Nd3SnN (Pm-3m) by HSE06 hybrid DFT -> DOS near EF (about ±0.2 eV) 0.465 states/eV per atom, spin polarization near the Fermi level 17.12 %, highest spin moment of any atom 2.970 μ_B
Mg2HgO3 (P4/nmm) by TASK -> DOS near EF (about ±0.4 eV) 0.057 states/eV per atom
HfTaAl2 (Cmmm) by SevenNet-0 (machine-learned potential) (remark: doubtful: it relaxed to a cell whose proportions differ from the given one's by over 8%) -> modulus of rigidity (Hill average) 21.66 GPa, Young's modulus (Voigt–Reuss–Hill average) 61.63 GPa, νH 0.423, longitudinal sound speed in the polycrystalline material 4.083 km s⁻¹, speed of sound (shear waves, polycrystal) 1.492 km s⁻¹, Debye temperature derived from elastic moduli 193.8 K
ZrRu3Si2 (P6/mmm) by BEEF-vdW -> V/N 15.5 Å³/atom